Computed values

| Formula | Case | Method | Remark | Result |
|---|---|---|---|---|
| β-Si$_3$N$_4$ | bismuth atom occupying a silicon lattice site, N↑ − N↓ equivalent to 0 μB at q = -1 and 1 μB at q = -2 | DD-r2SCAN | it has rearranged away from the named sites; such values missed their lab check | emission width at 0 K (hole capture at charge -2) 0.52 eV |
| wurtzite GaN | palladium atom occupying a gallium lattice site, N↑ − N↓ equivalent to 3 μB at q = 0 and 2 μB at q = -1 | DD-r2SCAN | such values missed their lab check | emission width at 0 K (electron capture at charge 0) 0.40 eV; emission width at 0 K (hole capture at charge -1) 0.38 eV |